Computed values

SiO₂(101) (α-cristobalite, 4.9 single silanols/nm²), band of the bend of CH bonded to two C and Ru (the 2nd highest in wavenumber of 5 such; one mode per cell) at the reacting site before the step O-Ru(C5H5)* + H2O + H2O → O-Ru(OH)* + CpH + H2O (earlier: RuCp2 binds at O-H and loses Cp as CpH), in-plane cell area of 1.6 nm² / PBEsol (remark: not checked against measurements) / infrared intensity (per cell, field normal to the surface) 0.0 km/mol
otherwise hydrogen-terminated Si(111) surface, band of the rock of SiH3 bonded to Si (mixed with the motion of the slab's own bonds; 4 modes per cell) at the reacting site after the step Si2H6(g) → SiH3* + SiH3* (at two neighbouring top atoms (bare Si and bare Si)), in-plane cell area of 1.2 nm² / r²SCAN+rVV10 (remark: not checked against measurements; the product may have lower forms) / infrared intensity (per cell, field normal to the surface) 0.0 km/mol